Calculated properties

asymmetric 43.2° grain boundary (5 -8 4)/(-10 -2 1) (Σ35) in CsCl-type IrAl by RPBE (remark: not checked against measurements) => GB energy 1.37 J m⁻²
W (110), bare, reaction HfCp(NMe2)3 → C11H22HfN3* + H* (by C-H scission; HfCp(NMe2)3 = (cyclopentadienyl)tris(dimethylamido)hafnium) at a full inhibitor layer of 1,3-dimethylimidazol-2-ylidene (bound by IMe → C5H7N2* + ½ H2; 3.4 per nm²), 1.48 nm² cell by r2SCAN+rVV10 (remark: an unconfirmed saddle) => reacting C-H distance at the transition state 1.69 Å, reacting H-W distance at the transition state 1.86 Å, reacting C-W distance at the transition state 2.65 Å